Computed values

* clean β-Si3N4(0001) surface, N atom (bonded to 2 C and Si, and to Si of the surface; N-C 1.49 to 1.51 Å, N-Si 2.13 Å, N-surface Si 1.81 Å) of intact adsorbed SiH2(NEt2)2, adsorbate coverage of 0.67 per nm²: PBEsol ΔSCF on r2SCAN+rVV10 geometries (remark: not checked against measurements; the surface is metastable, as it has a lower form; partly dissociated, with a bond stretched by over 18%; at best metastable, as a reacted form is lower) N 1s chemical shift of binding energy relative to N bonded to 2 C and Si in free-molecule SiH2(NEt2)2 1.12 eV
* monoclinic HfO2(-111) hydroxylated to 2.3 bridged and 2.3 terminal OH groups/nm², N atom (in C3H9HfNO; bonded to 2 C and Hf) of the adsorbed product of the step (O)2Hf(NEtMe)2* + H2O → (O)2Hf(NEtMe)(OH)* + HNEtMe (earlier: Hf(NEtMe)4 binds at O-H and loses NEtMe as HNEtMe, then the grafted group loses NEtMe as HNEtMe to another O-H), adsorbate coverage of 0.76 per nm²: PBEsol ΔSCF on r2SCAN+rVV10 geometries (remark: not checked against measurements; the product may have lower forms) change in N 1s binding energy from its value for N bonded to 2 C and one Hf in tetrakis(ethylmethylamido)hafnium(IV) vapour -0.09 eV